Simulation summary

| compound | space group | case | method | remark | result |
|---|---|---|---|---|---|
| Cu3AsS4 | P-43m | Se substituting for As, 1 in 4 | OFR2 | - | DOS within ~0.4 eV of E_F 0.432 states/eV per atom |
| tetragonal K2NbCl6 | P4/mnc | neutral Vac_Nb defect, supercell of 36 atoms | r2SCAN+D3(BJ)-ATM | - | DOS within ~0.4 eV of E_F 0.496 states/eV per atom |
| tetragonal WMo4Si3 | I4/mcm | - | DFT-PBEsol | - | DOS within ~0.4 eV of E_F 0.653 states/eV per atom; isotropic shear modulus μ (Hill approximation) 131.5 GPa; E_Hill 337.9 GPa; c11 472.3 GPa; c12 182.1 GPa; c13 153.7 GPa |
| Nb9Mo7 | Pm-3m | Zr substituting for Nb (next to 8 Nb), 1 in 18 | DFT-HSE06 | - | DOS within ~0.4 eV of E_F 0.669 states/eV per atom |
| A15 Mo3Ir | - | Li_Ir defect, 1-in-8 replacement | DFT-PBEsol | - | DOS within ~0.4 eV of E_F 0.988 states/eV per atom |
| tetragonal V2MoAu | P4/mmm | - | DFT-r2SCAN | - | DOS within ~0.4 eV of E_F 1.046 states/eV per atom |
| trigonal Ta3TiV2C6 | P3m1 | Ge_C defect (site 2 of 6), 1-in-24 replacement | DFT-HSE06 | doubtful: the cells may differ in a second way, such as a distortion that only some of them made, so their differences needn't come from the stated change | DOS within ~0.4 eV of E_F 0.273 states/eV per atom |
| monoclinic Ru2Pt5AgAl7 | Cm | neutral Vac_Ru defect (site 1 of 2), supercell of 45 atoms | r2SCAN+SOC | - | DOS within ~0.4 eV of E_F 0.520 states/eV per atom |
| Mg5RhCu4 | P4/mmm | neutral Mg vacancy (site 3 of 3), 40-atom cell | DFT-PBEsol | - | DOS within ~0.4 eV of E_F 0.343 states/eV per atom |
| L12 FePd3 | Pm-3m | Y substituting for Pd, 1 in 24 | AM05 | - | DOS within ~0.4 eV of E_F 1.056 states/eV per atom; spin polarization near E_F -57.59 %; largest local magnetic moment (spin contribution) 3.253 μ_B |
| V8Zn | I4/mmm | - | DFT-r2SCAN | - | DOS within ~0.4 eV of E_F 1.185 states/eV per atom |
| Ru2O5 | C2/c | N substituting for O (site 3 of 3), 1 in 20 | DFT-PBEsol | - | DOS within ~0.4 eV of E_F 0.610 states/eV per atom |
| TaW3N4 | P-6m2 | - | r2SCAN+rVV10 | - | DOS within ~0.4 eV of E_F 0.421 states/eV per atom |
| triclinic ordered V2Al0.5Ga2.5 | P1 | - | DFT-PBEsol | - | DOS within ~0.4 eV of E_F 0.511 states/eV per atom; mixing enthalpy with respect to C2/m V2Al3 and C2/m V2Ga3 -1.493 meV per atom |
| tetragonal Hf3Cu | P4/mmm | - | HSE12s | - | DOS within ~0.4 eV of E_F 0.766 states/eV per atom |
| rhombohedral LiBa5Nb4O15 | R-3m | - | r2SCAN+rVV10 | - | DOS within ~0.4 eV of E_F 0.149 states/eV per atom |
| orthorhombic ordered Ti2HfIr2CoAl1.5Ga0.5 | Fmm2 | - | OFR2 | - | DOS within ~0.4 eV of E_F 0.717 states/eV per atom |
| trigonal NbMo2Se2Te4 | P3m1 | Sb_Te defect (site 3 of 4), 1-in-16 replacement | DFT-r2SCAN | doubtful: the cells may differ in a second way, such as a distortion that only some of them made, so their differences needn't come from the stated change | DOS within ~0.4 eV of E_F 0.527 states/eV per atom |
| trigonal Ni3Cu3Al2 | P3m1 | Pd_Ni defect (next to 12 Ni), dopant: Pd, 8.33% | GAM | - | DOS within ~0.4 eV of E_F 0.795 states/eV per atom; spin polarization near E_F -50.03 %; net spin magnetization integrated over the cell 5.62 μ_B; largest local magnetic moment (spin contribution) 0.763 μ_B |
| tetragonal MgLa2Si2 | P4/mbm | - | DFT-HSE06 | - | DOS within ~0.4 eV of E_F 0.292 states/eV per atom |
| orthorhombic BaPd2Al3 | Cmcm | - | DFT-r2SCAN | - | DOS within ~0.4 eV of E_F 0.425 states/eV per atom |
| trigonal ZrNbCGe | P-3m1 | - | DFT (LDA) | - | DOS within ~0.4 eV of E_F 0.399 states/eV per atom |
| tetragonal SrZnSb2 | P4/nmm | - | MS1 | doubtful | DOS within ~0.4 eV of E_F 0.174 states/eV per atom |
| Y2HfN3 | P-3m1 | Ta substituting for Hf, 1 in 4 | MS1 | - | DOS within ~0.4 eV of E_F 0.215 states/eV per atom |